Computed values

## tetragonal Sn2Ge [I41/amd, #141]
r²SCAN results
net magnetic moment μ: 0.00 μB per atom

## tetragonal HfAu2 [I4/mmm, #139]
r2SCAN+rVV10 results
remark: the magnetic order is undecided
net magnetic moment μ: 0.06 μB per atom